RPBE predicts that a regular Al-O bond near the interface of Al2O3 on GaN(0001) (1.6 Å into the amorphous Al2O3 from interface 1, the Ga face, (0001), of GaN against Al2O3, total charge 0, reaction: Al-O + H2O → Al-OH + H-O) (remark: one path at one site in one model; the bonds that change differ from those named; a higher saddle may be missing; more than one step, with one saddle converged; not checked against measurements) has an ETS relative to neutral site + H2O(g) of 2.29 eV.

r2SCAN+rVV10 gives intact Zr–O bond near the amorphous ZrO2/amorphous SiO2 interface (2.1 Å into the amorphous ZrO2 from interface 1, total charge 0, reaction: Zr-O + H2O → Zr-OH + H-O) (remark: one path at one site in one model; the bonds that change differ from those named; an end point may not be fully relaxed; may include a change elsewhere in the stack; more than one step, with one saddle converged; not checked against measurements) an ETS relative to neutral site + H2O(g) of 0.93 eV.

HISS predicts that a regular In-O bond near the interface of amorphous HfO2 on amorphous InGaZn4O7 (0.7 Å into the amorphous InGaZn4O7 from interface 2, total charge 0, reaction: among the atoms of In-O + H2O, a step that breaks Zn-O, O-Hf, Hf-O, Hf-O and O-H and forms In-O, Zn-O, Hf-O and O-H) (remark: one path at one site in one model; a more direct path may be much lower; not checked against measurements) has an ETS relative to neutral site + H2O(g) of 0.24 eV.

hybrid DFT (HSE06) predicts that a regular Si-O bond near the interface of HfO2/SiO2 on Si(001) (1.7 Å into the amorphous SiO2 from interface 1, the upper (001) face of Si against SiO2, total charge 0, reaction: among the atoms of Si-O + H2O, a step that breaks Hf-O and O-H and forms O-H and Si-O) (remark: one path at one site in one model; a more direct path may be much lower; an end point may not be fully relaxed; not checked against measurements) has an ETS relative to neutral site + H2O(g) of 1.54 eV.

DFT (r2SCAN) predicts that a regular Si-N bond near the interface of Si3N4 on the polar faces of GaN (1.1 Å into the amorphous Si3N4 from interface 2, the N face, (000-1), of GaN against Si3N4, total charge 0, reaction: Si-N + H2O → Si-OH + H-N) (remark: one path at one site in one model; the bonds that change differ from those named; an end point may not be fully relaxed; may include a change elsewhere in the stack; more than one step, with one saddle converged; not checked against measurements) has an ETS relative to neutral site + H2O(g) of 1.47 eV.

hybrid DFT (HSE06) predicts that a regular Si-O bond near the interface of SiO2 on the polar faces of GaN (1.3 Å into the amorphous SiO2 from interface 1, the Ga face, (0001), of GaN against SiO2, total charge 0, reaction: Si-O + H2O → Si-OH + H-O) (remark: one path at one site in one model; an end point may not be fully relaxed; more than one step, with one saddle converged; not checked against measurements) has an ETS relative to neutral site + H2O(g) of 0.91 eV.

HISS predicts that oxygen vacancy near the Si4O5N2/Si(001) interface (4.7 Å into the amorphous Si4O5N2 from interface 1, total charge 0, reaction: among the atoms of Si-Si + H2O, a step that breaks O-H and forms Si-H) (remark: one path at one site in one model; a more direct path may be much lower; may include a change elsewhere in the stack; not checked against measurements) has an ETS relative to neutral site + H2O(g) of 0.20 eV.

r2SCAN+rVV10 gives a regular Al-O bond near the interface of amorphous Al2O3 on amorphous SiO2 (0.6 Å into the amorphous Al2O3 from interface 1, total charge 0, reaction: Al-O + H2O → Al-OH + H-O) (remark: one path at one site in one model; the bonds that change differ from those named; an end point may not be fully relaxed; more than one step, with one saddle converged; not checked against measurements) an ETS relative to neutral site + H2O(g) of -0.25 eV.

hybrid DFT (HSE06) predicts that intact Hf–O bond near the amorphous HfO2/amorphous InGa3Zn2O8 interface (3.0 Å into the amorphous HfO2 from interface 1, total charge 0, reaction: Hf-O + H2O → Hf-OH + H-O) (remark: one path at one site in one model; a route with other bond changes is lower; an end point may not be fully relaxed; may include a change elsewhere in the stack; not checked against measurements) has an ETS relative to neutral site + H2O(g) of 1.33 eV.

hybrid DFT (HSE06) gives a regular Hf-O bond near the interface of amorphous HfO2 on amorphous SiO2 (2.1 Å into the amorphous HfO2 from interface 1, total charge 0, reaction: among the atoms of Hf-O + H2O, a step that breaks Hf-O, Hf-O, Hf-O and O-H and forms Hf-O, Hf-O, Hf-O, Hf-O, Hf-O and O-H) (remark: one path at one site in one model; a more direct path may be much lower; not checked against measurements) an ETS relative to neutral site + H2O(g) of 2.15 eV.

hybrid DFT (HSE06) gives a regular Si-N bond near the interface of Si3N4 on Si(001) (0.5 Å into the Si from interface 1, total charge 0, reaction: Si-N + H2O → Si-OH + H-N) (remark: one path at one site in one model; not checked against measurements) an ETS relative to neutral site + H2O(g) of 0.92 eV and a final-state energy relative to the isolated neutral site and gas-phase H2O of 0.25 eV.

RPBE gives an O vacancy near the interface of orthorhombic Hf0.5Zr0.5O2(100) on amorphous SiO2 (5.0 Å into the amorphous SiO2 from interface 1, total charge 0, reaction: Si-Si + H2O → Si-OH + H-Si) (remark: one path at one site in one model; may include a change elsewhere in the stack; not checked against measurements) an ETS relative to neutral site + H2O(g) of 1.33 eV.

r2SCAN+rVV10 gives a regular Ge-Ge bond near the nitrogen-incorporated GeO2/Ge(001) interface (1.1 Å into the Ge from interface 2, total charge 0, reaction: among the atoms of Ge-Ge + H2O, a step that breaks Ge-Ge and O-H and forms Ge-H and Ge-H) (remark: one path at one site in one model; a more direct path may be much lower; not checked against measurements) an ETS relative to neutral site + H2O(g) of 1.79 eV.

hybrid DFT (HSE06) predicts that intact Ga–O bond near the amorphous Al2O3/amorphous InGa3Zn2O8 interface (0.9 Å into the amorphous InGa3Zn2O8 from interface 2, total charge 0, reaction: Ga-O + H2O → Ga-OH + H-O) (remark: one path at one site in one model; not checked against measurements) has an ETS relative to neutral site + H2O(g) of 1.14 eV and a final-state energy relative to the isolated neutral site and gas-phase H2O of 0.31 eV.

r2SCAN+rVV10 predicts that an ordinary near-interface As–As bond in Al2O3/In0.5Ga0.5As(001) (As-terminated substrate) (1.2 Å into the In0.5Ga0.5As from interface 2, the lower As-terminated (001) face of In0.5Ga0.5As against Al2O3, total charge 0, reaction: As-As + H2O → As-OH + H-As) (remark: one path at one site in one model; an end point may not be fully relaxed; a doubtful saddle; no saddle lies above both ends; more than one step, with one saddle converged; not checked against measurements) has an ETS relative to neutral site + H2O(g) of 0.16 eV.

HISS predicts that intact Zn–O bond near the amorphous Al2O3/amorphous InGaZn4O7 interface (0.1 Å into the amorphous InGaZn4O7 from interface 2, total charge 0, reaction: Zn-O + H2O → Zn-OH + H-O) (remark: one path at one site in one model; the bonds that change differ from those named; an end point may not be fully relaxed; more than one step, with one saddle converged; not checked against measurements) has an ETS relative to neutral site + H2O(g) of 1.38 eV.

DFT (r2SCAN) gives a regular In-O bond near the interface of amorphous SiO2 on amorphous InGaZnO4 (model 2) (0.4 Å into the amorphous SiO2 from interface 1, total charge 0, reaction: In-O + H2O → In-OH + H-O) (remark: one path at one site in one model; the bonds that change differ from those named; an end point may not be fully relaxed; not checked against measurements) an ETS relative to neutral site + H2O(g) of 1.72 eV.